- rock-salt CsF (Fm-3m): TASK hole effective mass (harmonic mean over directions) 1.694 m₀
- CuAlF4 (copper aluminum fluoride) (P-43m), at 6 GPa: DFT (r2SCAN) (remark: doubtful) hole effective mass (harmonic mean over directions) 9.009 m₀
- C18H24N2O4 (P-1), at 1 GPa: HSE06+D3 theoretical smallest direct gap 1.655 eV, hole effective mass (harmonic mean over directions) 1.484 m₀
- intermetallic Ni13CoIr2 (P4/mmm): DFT-PBEsol (remark: without LO-TO splitting) top zone-centre optical mode 305 1/cm
- ZrNi2Ge (P63/mmc), +2.4% biaxial strain in the (0001) plane, other dimensions held: DFT-PBEsol theoretical energy band gap 0.0 eV
- intermetallic Ni3Cu2Al (C2/m): EAM (force field) (remark: doubtful; without LO-TO splitting) top zone-centre optical mode 315 1/cm
- CsMg2Cd2As3 (Pmmm): hybrid DFT (HSE06) theoretical energy band gap 1.3 eV
- intermetallic Au2InBi (P4/mmm), -0.75% uniaxial strain along [100]: DFT-PBEsol density of electronic states g(E) within roughly 0.2 eV on either side of the Fermi level 0.424 states/eV per atom, average electron speed at the Fermi level 10.08 10⁵ m/s, elastic strain energy 0.165 meV atom⁻¹, uniaxial normal stress (compression negative) -0.094 GPa